When Bi3NbO9Ti (P2_1, no. 4) is calculated with r²SCAN+rVV10, the crystal density is 8.29 g/cm^3, the formation energy ΔE_cp relative to the most competing phases is -8 meV atom⁻¹ and the cohesive energy is 5.46 eV/atom.